Calculated properties

Q: What does MS2 give for 1T-TiSe2?
A: The elastic stiffness coefficient c33 is 15.4 GPa, the elastic stiffness coefficient c44 is 6.9 GPa and the elastic stiffness coefficient c66 is 41.5 GPa.
Experimentally, TiSe2 (P-3m1) has a C33 of 39 GPa (trigonal, single crystal, inelastic neutron scattering), a C44 of 14.3 GPa (trigonal, single crystal, inelastic neutron scattering) and a C66 of 39 GPa (trigonal, single crystal, inelastic neutron scattering).

Q: What does MS2 give for HgTe in F-43m?
A: The elastic stiffness coefficient c33 is 53.3 GPa, the elastic stiffness coefficient c44 is 21.1 GPa and the elastic stiffness coefficient c66 is 21.1 GPa.
Experimentally, HgTe (F-43m) has a C44 of 21.1 GPa (single crystal).

Task: estimate the optB88-vdW result for EuF2 in Fm-3m.
Answer: elastic stiffness coefficient c33 117 GPa, elastic stiffness coefficient c44 28.9 GPa and elastic stiffness coefficient c66 28.9 GPa
Experimentally, it has a C44 of 29.9 GPa (fluorite, single crystal, 300 K, ultrasonic).

Task: estimate the r²SCAN+D4 result for Mg3Al2Si3O12 garnet.
Answer: elastic stiffness coefficient c33 307 GPa, elastic stiffness coefficient c44 95.1 GPa and elastic stiffness coefficient c66 95.1 GPa
Experiment gives it a C44 of 91.6 GPa (pyrope, garnet, single crystal, 298 K).

Q: What does MS2 give for chalcopyrite CuAlS2 in I-42d?
A: The elastic stiffness coefficient c33 is 124 GPa, the elastic stiffness coefficient c44 is 49.8 GPa and the elastic stiffness coefficient c66 is 49.6 GPa.

Task: estimate the optB88-vdW result for CaB6 in Pm-3m.
Answer: elastic stiffness coefficient c33 437 GPa, elastic stiffness coefficient c44 40.8 GPa and elastic stiffness coefficient c66 40.8 GPa

Task: estimate the PBE+D3 result for hexagonal TaB2.
Answer: elastic stiffness coefficient c33 468 GPa, elastic stiffness coefficient c44 231 GPa and elastic stiffness coefficient c66 245 GPa

Q: What does revPBE give for rock-salt PbSe in Fm-3m?
A: The elastic stiffness coefficient c33 is 104 GPa, the elastic stiffness coefficient c44 is 17.2 GPa and the elastic stiffness coefficient c66 is 17.2 GPa.
Experimentally, PbSe (Fm-3m) has a C44 of 16.42 GPa (rock salt, 195.8 K).